{"formula": "XeF2 adsorbed on α-cristobalite SiO2(101) with 4.9 F per nm²", "case": "coverage 0.61 per nm², intact", "xc": "r2SCAN+rVV10", "net charge of the adsorbed species by Bader partitioning [e]": 0.01, "adsorption-induced vacuum level shift [eV]": -0.08}
{"formula": "(CH3)2NNH2 adsorbed on Ru(0001) precovered with 5.9 Cl per nm²", "case": "1.02 nm² cell", "xc": "rev-vdW-DF2", "net charge of the adsorbed species by Bader analysis [e]": 0.17, "adsorbate-induced work function change [eV]": -0.82, "harmonic ν_max of the adsorbate [cm⁻¹]": 3279}
{"formula": "Mo(PF3)2 adsorbed on Si-terminated Mo5Si3(110)", "xc": "rev-vdW-DF2", "net charge of the adsorbed species by Bader analysis [e]": -0.15, "ΔWF on adsorption, 1.01 nm² per adsorbate [eV]": 0.51, "harmonic ν_max of the adsorbate [cm⁻¹]": 836}
{"formula": "atomic H adsorbed on Si-terminated MnP-type RhSi(011) (axes b < a < c) precovered with 10.1 Si per nm²", "case": "1.58 nm² cell", "xc": "rev-vdW-DF2", "remark": "the surface itself rearranges; the search may have missed a lower arrangement of the layer", "net charge of the adsorbed species by Bader analysis [e]": -0.62, "adsorbate-induced work function change [eV]": -0.03, "harmonic ν_max of the adsorbate [cm⁻¹]": 2083}
{"formula": "Rh(acac)(CO)2 adsorbed on Rh(111) precovered with 7.6 CO per nm²", "case": "1.57 nm² cell, acac: acetylacetonate", "xc": "rev-vdW-DF2", "net charge of the adsorbed species by Bader analysis [e]": 0.11, "adsorbate-induced work function change [eV]": -1.14, "harmonic ν_max of the adsorbate [cm⁻¹]": 3121}
{"formula": "adsorbed CN on Ir(211) with preadsorbed CHC at 3.7 per nm²", "case": "1.09 nm² cell", "xc": "rev-vdW-DF2", "remark": "the search may have missed a lower arrangement of the layer", "net charge of the adsorbed species by Bader analysis [e]": -0.53, "adsorbate-induced work function change [eV]": 0.45, "harmonic ν_max of the adsorbate [cm⁻¹]": 1900}
{"formula": "SiH2CH3 adsorbed on Si-terminated tetragonal MoSi2(112) precovered with 19.4 Mo per nm²", "case": "1.24 nm² cell", "xc": "rev-vdW-DF2", "remark": "the surface itself rearranges; the layer rearranges into a lower form than its reference; an adsorbed state may be short-lived", "net charge of the adsorbed species by Bader analysis [e]": -0.53, "adsorbate-induced work function change [eV]": 0.15, "harmonic ν_max of the adsorbate [cm⁻¹]": 3027}
{"formula": "atomic Si adsorbed on Si-terminated Mo3Si(110) precovered with 4.4 Cl per nm²", "case": "1.35 nm² cell", "xc": "rev-vdW-DF2", "net charge of the adsorbed species by Bader analysis [e]": -0.10, "adsorbate-induced work function change [eV]": 0.06, "harmonic ν_max of the adsorbate [cm⁻¹]": 292}